Simulation summary

We ran r2SCAN ΔSCF on a vacant Y site (Va<sub>Y</sub>) in cubic yttrium oxide (charge -3, on the Y site with 6 O at 2.28 Å, atom: Y with 6 O at 2.14 to 2.42 Å, 3.5 Å from the defect) (remark: such values missed their lab check, which had only other elements) and found that its Y 3d BE shift referenced to the same crystallographic site in the pristine host is -1.03 eV, its Y 3d XPS chemical shift vs. the mean of all yttrium sites in the defect-free crystal is -1.06 eV, its initial-state Y 3d binding-energy shift with respect to the corresponding site in the pristine crystal is -1.02 eV and its ΔE<sub>B</sub>(Y 3d) due to final-state effects (vs. the same site in the pristine host) is -0.01 eV.